Ir(111)-(2×2) with 0.25 ML of O in fcc sites, surface Ir atom (bonded to 9 Ir, and to Al of the adsorbate; 1.2 Å below the adsorbate-free surface's top heavy atom) beside reacted AlMeCl2 (split into AlCl2 (on Ir and O) and CH3 (on O)), coverage = 0.98/nm2
functional: r²SCAN on r²SCAN+rVV10 geometries
remark: other products may be lower
Bader effective charge of iridium in the ground state: -0.61 e
Bader charge of Ir with the core hole (hole charge included): -0.72 e